Within r2SCAN, CrMnRbSe2 (I-4m2) is found to have an energy above competing phases of 24 meV/atom. RbZnP3O9 (R3) was studied in r2SCAN, where its energy above competing phases equals 89 meV/atom and its cohesive energy equals 4.94 eV/atom. Within r2SCAN, TlOF (thallium(III) oxide fluoride) (Pnma) is found to have an energy above competing phases of -37 meV/atom. LiAlP2S6 (P312) was studied in r2SCAN+rVV10, where its energy above competing phases equals 21 meV/atom. CuF6NaNi (Pc) was studied in r2SCAN+U, where its energy above competing phases equals 12 meV/atom. Li3Ni4O8 (C2/m) was studied in r2SCAN+U, where its energy above competing phases equals 16 meV/atom. Ga2InOs (Pmn21) was studied in r2SCAN, where its energy above competing phases equals 16 meV/atom. Within r2SCAN, KAgNiF6 (F-43m) is found to have an energy above competing phases of 50 meV/atom. Fe2CrO4 (chromium ferrite) (Imma) was studied in r2SCAN+U, where its energy above competing phases equals 12 meV/atom. simple cubic elemental antimony was studied in PBE, where its energy above competing phases equals 52 meV/atom. Within PBE, Y2Mg7S10 (C2/m) is found to have an energy above competing phases of 16 meV/atom. CdF6K2Zn (Fm-3m) was studied in r2SCAN, where its energy above competing phases equals 10 meV/atom. Within r2SCAN, BNaO6Si2 (C2) is found to have an energy above competing phases of 33 meV/atom. NH4CoCl3 (P63) was studied in r2SCAN+rVV10, where its energy above competing phases equals 1 meV/atom and its cohesive energy equals 3.39 eV/atom. Within r2SCAN+rVV10, PbSSeSn (Pmn21) is found to have an energy above competing phases of 33 meV/atom. RuRh8 (I4/mmm) was studied in r2SCAN, where its energy above competing phases equals 9 meV/atom, its cohesive energy equals 5.51 eV/atom and its states at Fermi level equals 1.19 per eV per atom. BeMn2O4 (Pnma) was studied in r2SCAN+U, where its energy above competing phases equals 31 meV/atom. MnAsO4 (manganese(III) arsenate) (C2/c) was studied in r2SCAN+U, where its energy above competing phases equals 4 meV/atom. CaCdNaPt2 (Pmmn) was studied in r2SCAN, where its energy above competing phases equals 24 meV/atom. Tl4(SeO3)(SeO4) (Cm) was studied in r2SCAN+rVV10, where its energy above competing phases equals 1 meV/atom. Within r2SCAN+rVV10, Ba2La6O11 (R-3m) is found to have an energy above competing phases of 10 meV/atom and a cohesive energy of 6.77 eV/atom. LaCu2BS4 (Ama2) was studied in r2SCAN, where its energy above competing phases equals 19 meV/atom. Within r2SCAN, LaYO3 (Cm) is found to have an energy above competing phases of 39 meV/atom and a cohesive energy of 7.05 eV/atom. GeNa2O4Zn (I-4) was studied in r2SCAN+rVV10, where its energy above competing phases equals 6 meV/atom.